Calculated properties

## Au on AlN(000-1)
r2SCAN with HSE06 band edges results
remark: this method failed its lab check
electron injection barrier: 4.64 eV
hole injection barrier: 0.97 eV

## MgB<sub>7</sub>(010) (Imma)/BaH<sub>2</sub>(100) (Pnma) junction
r2SCAN+rVV10 with HSE06 band edges results
valence band offset (MgB<sub>7</sub> relative to BaH<sub>2</sub>): 1.52 eV

## TiTe<sub>2</sub>(0001) (P-3m1) on ScAlN<sub>2</sub>(010) (Pmc2<sub>1</sub>) [wurtzite (10-10)]
r2SCAN+rVV10 results
d<sub>min</sub> (film–substrate): 3.10 Å
interface dipole: 1.38 eV

## amorphous AlInO3 on GaN
r2SCAN with hybrid band edges results
remark: a learned potential made the glass
ΔE<sub>v</sub> (barrier for holes from GaN into AlInO<sub>3</sub>): 1.511 eV